Computed values

ordered Ba0.5Sr0.5Hf0.5Ti0.5O3 [F-43m, no. 216], at 20 GPa by GGA-PBEsol => V/N 12.0 A^3/atom
211 MAX phase vanadium aluminum carbide by r²SCAN => calculated band gap 0.00 eV [lab value: band gap 0 eV (MAX phase, a metal, no gap)]